## an O vacancy with added 2 H near the interface of amorphous Al2O3 on amorphous SiO2, 0.6 Å into the amorphous Al2O3 from interface 1
DFT (r2SCAN) results
remark: one site in one model; a lower structure may be missing; includes a wider rearrangement of the stack; not checked against measurements
E_b relative to 2 free H atoms (positive if bound), at fixed charge q = +2: 5.82 eV

## reaction NO* → N* + O* on Mo/N-terminated β-Mo2N(001)
harmonic transition-state theory on optB88-vdW//rev-vdW-DF2 results
remark: the same calculation in rev-vdW-DF2 missed its lab check on barriers
200 °C forward rate constant, log10(k/s⁻¹): 10.5
300 °C forward rate constant, log10(k/s⁻¹): 11.0
400 °C forward rate constant, log10(k/s⁻¹): 11.3
lg(k_rev/s⁻¹) at 300 °C, site-normalised, unit coverages: -6.1